Computed values

bare Mo(110) vs. a-Ta₂O₅ (4.7 OH/nm²), initial uptake of MoO2Cl2 with no inhibitor, P_prec = 10 Pa
functional: transition-state theory on rev-vdW-DF2//r2SCAN+rVV10 (no better than guessing on published processes)
remark: this method missed its lab check on sticking probabilities; first steps on ideal surfaces, not a film's selectivity; one patch of a glass that a learned potential made; the slab has a lower form; this approach missed its lab check on selectivity; uptake on Mo(110) may be too high; uptake on Ta2O5 may be too high
log10 of the uptake rate on Mo(110) over that on Ta2O5 (250 °C): 0.0
log10 of the uptake rate on Mo(110) over that on Ta2O5 (400 °C): 0.0
log10 of the uptake rate on Mo(110) over that on Ta2O5 (550 °C): 0.3